Calculated properties

Rb3Lu2As3O12 (No. 15) by r2SCAN => electronic dielectric constant 3.01, minimum optical phonon frequency at q = 0 -9 cm^-1, maximum zone-center phonon frequency with LO-TO splitting 936 cm^-1
K4HfTe3Cl2 (Cmcm) by r2SCAN => electronic dielectric constant 5.73
BiAgK2 (No. 63) by r2SCAN => electronic dielectric constant 7.53
NiAs-type BaO (P63/mmc) by r2SCAN => electronic dielectric constant 4.18, minimum optical phonon frequency at q = 0 79 cm^-1, maximum zone-center phonon frequency with LO-TO splitting 432 cm^-1, mean polar phonon frequency 162 cm^-1; vs expt.: BaO (Fm-3m): electronic permittivity 4 (298 K)
KAlO2 (I-42d) by r2SCAN => electronic dielectric constant 2.58, min. optical phonon freq. 103 cm^-1, maximum zone-center phonon frequency with LO-TO splitting 936 cm^-1, polar coupling factor 1/ε(∞) − 1/ε(0) 0.264
La4B5H9O10 (No. 5) by HSE06 => electronic dielectric constant 3.16, minimum optical phonon frequency at q = 0 -142 cm^-1, maximum zone-center phonon frequency with LO-TO splitting 3701 cm^-1
ordered Na0.5Li0.5I (No. 26) by r2SCAN => electronic dielectric constant 2.78
HgNa2O2 (No. 139) by r2SCAN => electronic dielectric constant 3.45, min. optical phonon freq. 115 cm^-1, maximum zone-center phonon frequency with LO-TO splitting 693 cm^-1, vibrational frequency of sodium moving in phase with its own copies 196 cm^-1
CuCaP (No. 194) by HSE06 => electronic dielectric constant 9.94, minimum optical phonon frequency at q = 0 102 cm^-1, maximum zone-center phonon frequency with LO-TO splitting 330 cm^-1
LaI2Br (Cmcm) by r2SCAN => electronic dielectric constant 4.60
OsPS (P21/c) by r2SCAN => electronic dielectric constant 15.15, minimum optical phonon frequency at q = 0 148 cm^-1, maximum zone-center phonon frequency with LO-TO splitting 513 cm^-1
NaOH (Cmcm) by r2SCAN => electronic dielectric constant 2.32, minimum optical phonon frequency at q = 0 123 cm^-1, maximum zone-center phonon frequency with LO-TO splitting 3698 cm^-1
LiSbS2 (No. 15) by r2SCAN => electronic dielectric constant 10.67
AgTlTe (No. 129) by r2SCAN => electronic dielectric constant 12.71, minimum optical phonon frequency at q = 0 -13 cm^-1, maximum zone-center phonon frequency with LO-TO splitting 111 cm^-1
ZrBr2Cl2 (No. 65) by r2SCAN => electronic dielectric constant 3.83
Pb2CaP2 (No. 194) by r2SCAN => electronic dielectric constant 10.13
ScTlOF2 (No. 123) by PBEsol => electronic dielectric constant 4.57, minimum optical phonon frequency at q = 0 -17 cm^-1, maximum zone-center phonon frequency with LO-TO splitting 667 cm^-1, largest principal component of the Born dynamical charge on scandium 6.11 e, highest principal index of refraction 2.23
α-WNbLiO6 by r2SCAN => electronic dielectric constant 4.97, minimum optical phonon frequency at q = 0 45 cm^-1, maximum zone-center phonon frequency with LO-TO splitting 980 cm^-1, mean polar phonon frequency 51 cm^-1
NaAgS (P4/nmm) by r2SCAN => electronic dielectric constant 5.91, minimum optical phonon frequency at q = 0 38 cm^-1, maximum zone-center phonon frequency with LO-TO splitting 273 cm^-1, mean polar phonon frequency 43 cm^-1
Na2CdSiO4 (Pmn21) by r2SCAN => electronic dielectric constant 2.78, minimum optical phonon frequency at q = 0 64 cm^-1, maximum zone-center phonon frequency with LO-TO splitting 967 cm^-1, mean polar phonon frequency 252 cm^-1
Hf2BiRbO6 (No. 146) by r2SCAN => electronic dielectric constant 4.49, minimum optical phonon frequency at q = 0 61 cm^-1, maximum zone-center phonon frequency with LO-TO splitting 821 cm^-1
Ti3Na2O7 (No. 11) by r2SCAN => electronic dielectric constant 4.18, min. optical phonon freq. 69 cm^-1, maximum zone-center phonon frequency with LO-TO splitting 955 cm^-1, vibrational frequency of sodium moving in phase with its own copies 172 cm^-1
Sn2CuTl3S6 (No. 173) by r2SCAN => electronic dielectric constant 10.12, min. optical phonon freq. 23 cm^-1, maximum zone-center phonon frequency with LO-TO splitting 310 cm^-1, highest principal index of refraction 3.23, average Sn BEC 4.71 e
Hf3NaCs4H2F19 (No. 11) by r2SCAN => electronic dielectric constant 2.15, min. optical phonon freq. -34 cm^-1, maximum zone-center phonon frequency with LO-TO splitting 2933 cm^-1, highest principal index of refraction 1.48, largest principal component of the Born dynamical charge on hafnium 4.96 e